DFT results

Task: estimate the PET-OMat-S (machine-learned potential) result for V2S3Se (space group P-6m2) (P-6m2 order with 15% unlike pairs) (remark: doubtful: it includes the strain energy of another functional's geometry).
Answer: energy relative to the P3m1 order 11.46 meV/atom